## WIrO4 (Cmmm), (010) surface, 13.3 Å film
DFT-LDA results
work function: 5.13 eV